At the MS-B86bl level, HfFePd₆ [P6₃/mmc, No. 194] shows an average DOS within approximately ±0.4 eV of the Fermi level of 0.562 states/eV per atom, a degree of spin polarisation around EF of -21.04 % and a maximum atom-resolved spin moment of 3.536 Bohr magnetons.
At the HSE03 level, a Br_Te center (site 1 of 2) in La₈PtAs₃Te₄ [R3̄m, No. 166] (1 in every 8 substituted) shows an average DOS within approximately ±0.4 eV of the Fermi level of 0.548 states/eV per atom.
According to HISS, an Al_Ge center (site 7 of 7) in Pt₅Ni₃Ge₇Si [Pm, No. 6] (1 in every 21 substituted) has an average DOS within approximately ±0.4 eV of the Fermi level of 0.198 states/eV per atom.
According to DFT (PBEsol), NbWMn₄ [F4̄3m, No. 216] has an average DOS within approximately ±0.4 eV of the Fermi level of 1.399 states/eV per atom, a degree of spin polarisation around EF of 0.15 % and a maximum atom-resolved spin moment of 0.091 Bohr magnetons.
According to MS0, N substituting for C (site 4 of 8) in Nb3Si5C8 [P3m1] (4.17% N) has an average DOS within approximately ±0.4 eV of the Fermi level of 0.357 states/eV per atom.
According to DFT (r2SCAN), a Laᵢ[0] center in La₆ZrO₁₂ [R3̄, No. 148] (supercell size: 38 atoms) has an average DOS within approximately ±0.4 eV of the Fermi level of 0.736 states/eV per atom.
According to hybrid DFT (HSE06), a Fe_Al center in Pt₃Al [P4/mbm, No. 127] (1 in every 8 substituted) has an average DOS within approximately ±0.4 eV of the Fermi level of 0.423 states/eV per atom, a degree of spin polarisation around EF of -2.16 %, a M_tot per cell of 5.843 Bohr magnetons and a maximum atom-resolved spin moment of 3.891 Bohr magnetons.
According to mBEEF, Sc2NiPtCu2Sn2 [P-4m2] has an average DOS within approximately ±0.4 eV of the Fermi level of 0.355 states/eV per atom.